First-principles data

Crystal  Space group  System  Theory  Remark  Result
(11-20)-oriented ordered Cs0.5K0.5Br surface  R-3m, #166  7.4 Å thin film  PBE  -  VBM depth below vacuum 5.23 eV
GePtS2Se2  -  I-for-Se substitution in a sheet, 1 of 12 replaced  PBEsol  -  substitution energy E_sub 0.62 eV
HfZrO4  P21  -  AM05  -  average volume per atom 11.1 Å3/atom
Ga2SiO5  Pnma, #62  neutral interstitial Si, supercell size: 32 atoms  HSE06@PBE  doubtful  calculated widest gap in the density of states around E_F 1.801 eV
Cd3Hg3S5Se  P3m1, #156  -  r²SCAN  -  calculated widest gap in the density of states around E_F 0.343 eV; calculated HOMO-LUMO energy gap ΔE_HL 0.343 eV
Ca2Mg4AsN3  Cm  neutral Li interstitial, 50-atom cell, from the pure elements  PBE  -  formation energy E_f 0.62 eV
AlGa3P2As2  Pm, #6  -  PBEsol  doubtful  average electronic part of the relative permittivity 10.98; n_∞ (orientational average) 3.314
Sc2AlIn3N6  C2/m  (010) surface, 9.5 Å film  PBE  doubtful: it includes the strain energy of another functional's geometry  surface energy σ 1.76 J/m^2
TiSnF8  Cmmm, #65  -  vdW-DF-cx  doubtful  hole effective mass (harmonic mean over directions) 3.663 m_e
Ti2TaWCo8  P3m1, #156  -  MACE-MPA-0 (machine-learned potential)  -  average volume per atom 12.4 Å3/atom
(001)-oriented ordered Ge0.25Si0.75 surface  P2/m, #10  H-terminated 20.1 Å slab  PBEsol  -  VBM depth below vacuum 4.29 eV
(10-10)-oriented ordered Zr0.5Ti0.5N surface  R-3m, #166  3.6 Å thin film  PBE  -  surface energy σ 2.49 J/m^2
ordered Ge0.5Si0.5O2  P21, #4  neutral interstitial O, 24-atom supercell, referenced to the pure elements  MACE-MPA-0 (machine-learned potential)  -  formation energy E_f 1.58 eV
Ni3CuAl4  P4/mmm, #123  Pd-for-Ni substitution (site 2 of 3), 1 of 12 replaced  PBE  -  electronic DOS in a window of about ±0.4 eV centered on the Fermi energy 0.320 states/eV per atom
Hf3S2Se2Te2  C2/m, #12  nanosheet, layer number N = 1  r2SCAN+D3(BJ)  -  energy of cleavage 0.32 J/m^2
Ta2WRu  P4/mmm  (110) surface, 9.0 Å film  PBEsol  -  work function Φ 4.76 eV
SbNbTe4  P2/m, #10  Mo-for-Nb substitution, 1 of 4 replaced  PBEsol  -  cell parameter a 6.199 Å; lattice parameter b 3.759 Å; lattice constant c 7.467 Å; avg. dopant–NN distance (6 neighbors) 2.732 Å; volume change per atom -1.171 %
CsGeBrCl2  Cm  -  GW (G0W0 from LDA)  -  calculated energy gap 2.66 eV
ceria (CeO2)  Fm-3m  N substituting for O, 6.25% N  PBE  -  cell parameter a 5.472 Å; avg. dopant–NN distance (4 neighbors) 2.378 Å; volume change per atom 0.483 %
orthorhombic PtSi  Pnma  (100) surface, 11.2 Å film  PET-OMAD-S (machine-learned potential)  -  surface energy σ 1.64 J/m^2
SrMg  Cmmm, #65  -  PBE+D3(BJ)  doubtful: it includes the strain energy of another functional's geometry  mixing enthalpy (reference states: Sr and Mg, both in space group P63/mmc) -53.65 meV per atom
(100)-oriented TaTiSi2 surface  Cmmm, #65  3.6 Å thin film  revPBE  doubtful: it includes the strain energy of another functional's geometry  surface energy σ 1.88 J/m^2
(100)-oriented FeYAsS surface  P4/nmm, #129  8.9 Å thin film  PBE  -  average nearest-neighbor distance ⟨d_NN⟩ 2.471 Å; geometric slab thickness excluding atomic radii 7.895 Å; closest atom–atom distance 2.265 Å
BiSbSe3  R3m  sheet, 3 layers  MS2  doubtful  VBM depth below vacuum 5.28 eV
(100)-oriented ordered In0.2Ga0.8As surface  Imm2, #44  6.2 Å thin film  WC  doubtful: it includes the strain energy of another functional's geometry  surface energy σ 0.70 J/m^2
SiO2  -  (001)-oriented film, approximately 9 Å thick, with S on the outermost O sites  HSEsol  -  calculated energy gap 4.07 eV
(010)-oriented ordered Sn0.5Ge0.5Te surface  Cm, #8  6.4 Å thin film  LDA  -  calculated energy gap 0.40 eV
HfSnO4  I41/amd, #141  -  r²SCAN  -  highest Gamma-point phonon wavenumber of the calculated cell 868.3 cm^-1
(010)-oriented NbW3 surface  Cmmm, #65  4.5 Å thin film  revPBE  doubtful: it includes the strain energy of another functional's geometry  surface energy σ 2.79 J/m^2
(11-20)-oriented AgCu surface  R-3m, #166  8.3 Å thin film  WC  -  calculated energy gap 0.00 eV
tungstenite (WS2)  P63/mmc, #194  P-for-S substitution, 1 of 16 replaced  rev-vdW-DF2  -  cell parameter a 3.183 Å; lattice constant c 12.20 Å; avg. dopant–NN distance (3 neighbors) 2.425 Å; volume change per atom -0.740 %
CaZrCo4Si4  C2/m, #12  neutral Si monovacancy (site 1 of 2), supercell size: 30 atoms  PBE  -  electronic DOS in a window of about ±0.4 eV centered on the Fermi energy 0.659 states/eV per atom